Calculations on Ca2MgTeO6 (R-3, no. 148) with DFT (r2SCAN) yield an E_f of -2.53 eV per atom.